DFT results

The V_Sb defect in zinc-blende GaSb [F-43m] (charge +1, atom: Sb with 4 Ga at 2.61 to 2.69 Å, 4.4 Å from the defect) was studied in PBEsol ΔSCF on r2SCAN geometries (remark: such values missed their lab check, which had only other elements; one k-point can split like atoms by about 0.3 eV), where its Sb 3d core-level binding energy shift from the defect-free crystal equals 0.24 eV.